Calculated properties

* ye'elimite (C4A3$) (#217): r2SCAN shifted to the HSE06 gap photon energy at which the direct absorption coefficient reaches 10 μm⁻¹ 7.77 eV, absorption coefficient at 589 nm from direct transitions 0.00 per μm, limiting efficiency of a 0.5-micrometre-thick solar cell based on the direct absorption spectrum 0.0 %
* BaNiCuGa (R3m): r2SCAN meta-GGA (remark: metallic, and in good metals electrons carry most of the heat) Pugh's ductility index (B/G) 2.75, longitudinal wave speed c_L 3.81 km/s, transverse speed of sound 1.89 km/s, average sound velocity 2.12 km/s, Θ_D 227 K, lower limit of lattice thermal conductivity 0.54 W m-1 K-1
* SrMgNi8Sn4 (#97): r2SCAN meta-GGA density of states at the Fermi level 0.52 per eV per atom
* AgMnBr6 (#12): r2SCAN+U+rVV10 NN Mn–Br separation 2.44 Å, NN Ag–Br separation 2.51 Å
* CsPrCdTe3 (#63): r2SCAN+rVV10 elastic constant C44 5.6 GPa, elastic constant C55 16.8 GPa, elastic constant C66 15.0 GPa
* Cs2RbIrO6 (#225): r2SCAN meta-GGA E_f -1.12 eV atom⁻¹
* MgVRu2 (#123): r2SCAN meta-GGA imaginary part of the interband dielectric function at 0.5 eV 63, imaginary part of the interband dielectric function at 0.75 eV 24, imaginary part of the interband dielectric function at 1 eV 18, imaginary part of the interband dielectric function at 1.25 eV 26, imaginary part of the interband dielectric function at 1.5 eV 27, imaginary part of the interband dielectric function at 2 eV 32
* LaPd2AlSn (#129): r2SCAN meta-GGA E_f -0.87 eV atom⁻¹
* AgBiPtS3 (#19): r2SCAN shifted to the HSE06 gap real part of the refractive index for E ∥ a at 589 nm 4.00, refractive index n_b at 589 nm 4.35, n_c(589 nm) 5.25
* Mn2VO6 (P42/mnm): r2SCAN+U elastic constant C11 302 GPa, elastic constant C12 205 GPa, elastic constant C13 166 GPa, elastic constant C33 499 GPa, elastic constant C44 150 GPa, elastic constant C66 237 GPa
* BaCuScSe3 (#11): r2SCAN+rVV10 electron effective mass along the b axis 0.33 mₑ, effective mass m_n* for electrons 3° away from the a axis 0.51 mₑ, effective electron mass at 3° to the ab-plane normal 10 mₑ
* RbTlAu2Se2 (Amm2): r2SCAN+rVV10 electron density-of-states effective mass 1.4 mₑ, N_c at 300 K 4e+19 per cm³, energy separation to the next conduction band 1.30 eV, hole effective mass m_h* 0.96 mₑ, hole DOS effective mass 2.2 mₑ, VB effective density of states at 300 K 8.2e+19 per cm³